hcp Pd
functional: GFN1-xTB (tight binding)
lowest optical phonon at the zone centre (negative if imaginary): 59.29 cm⁻¹

SnGe4 in I-4m2
functional: SevenNet-l3i5 (machine-learned potential)
lowest optical phonon at the zone centre (negative if imaginary): 37.96 cm⁻¹

BaGaGeH in P3m1, +4.5% biaxial strain in the (11-20) plane
functional: PBE+D3
lowest optical phonon at the zone centre (negative if imaginary): 78.21 cm⁻¹

Ta2W3C2N3 in P3m1
functional: PET-OMAD-S (machine-learned potential)
lowest optical phonon at the zone centre (negative if imaginary): 78.47 cm⁻¹